Computed values

Compound, Functional, Remark, Ec − EF at the interface [eV], EF − Ev at the interface [eV]
P63/mmc Cd(0001) on Cmcm AgCuS(001), r2SCAN+rVV10 with HSE06 band edges, this method failed a lab check: a barrier's change between two metals on one substrate, 0.81, 0.32
"Si(111)–Er3Si5 interface, with interfacial Pt", r2SCAN with HSE06 band edges, this method failed its lab check; 4f levels left out, 0.10, 1.02
fcc Al(110) contact to orthorhombic MoO3(100), r2SCAN+rVV10 with HSE06 band edges, this method failed a lab check: a barrier's change between two metals on one substrate, 0.16, 3.05
SiGe(110)–V3B2 interface, r2SCAN with HSE06 band edges, this method failed its lab check, 0.62, 0.41